rock-salt TiC (Fm-3m), Mg on Ti's site | r2SCAN (remark: not checked against measurements) | isotropic principal value of the elastic dipole (positive if it expands the crystal): 4.4 eV
zinc-blende BN, Ti incorporated on the B sublattice, minimum-energy configuration at every charge state | HSE06 (remark: not checked against measurements) | isotropic principal value of the elastic dipole (positive if it expands the crystal) (charge -1, Fermi level at the valence band top): 33.5 eV
ZnTe (F-43m), Sb incorporated on the Zn sublattice, minimum-energy configuration at every charge state | HSE06 (remark: not checked against measurements) | isotropic principal value of the elastic dipole (positive if it expands the crystal) (charge +1, Fermi level at the valence band top): 8.5 eV
cubic GaP, interstitial vanadium atom, minimum-energy geometry along the jump path | r2SCAN (remark: not checked against measurements) | isotropic principal value of the elastic dipole (positive if it expands the crystal) (charge 0): 4.7 eV
fcc Ni, interstitial C atom, minimum-energy geometry along the jump path | PBEsol (remark: the same calculation in RPBE missed its lab check) | isotropic principal value of the elastic dipole (positive if it expands the crystal): 10.3 eV
zinc-blende AlAs (F-43m), Sn on Al's site, in its lowest form at each charge | HSE06 (remark: not checked against measurements) | isotropic principal value of the elastic dipole (positive if it expands the crystal) (charge +1, Fermi level at the valence band top): 4.5 eV